Simulation summary

crystal; system; method; remark; result
α-cristobalite SiO2(101) with 4.9 single silanols per nm²; "O atom (in Cl3H2HfO3Zr; bonded to Hf and Zr) of the adsorbed product of the step Zr-O-H* + HfCl4 → Zr-O-HfCl3* + HCl (earlier: ZrCl4 binds at O-H and loses Cl as HCl, then H2O replaces the grafted group's Cl with OH, releasing HCl (three times)), coverage 0.61 per nm²"; r2SCAN+rVV10; the product may have lower forms; "interatomic distance between bonded O and Hf atoms 1.95 Å; interatomic distance between bonded O and Zr atoms 1.97 Å; z coordinate relative to the highest non-hydrogen atom of the slab without adsorbate 1.7 Å"
amorphous HfO2 with 6.7 OH per nm²; "surface O atom (bonded to Hf, and to Mo of the adsorbate; level with the adsorbate-free surface's top heavy atom) beside the adsorbed product of the step O-H* + MoO2Cl2 → O-MoO2Cl* + HCl, coverage 0.84 per nm²"; r2SCAN+rVV10; "one small patch, and a learned potential made the glass; the product may have lower forms"; "interatomic distance between bonded O and Hf atoms 2.14 Å; r(O_surf–Mo_ads) 1.79 Å"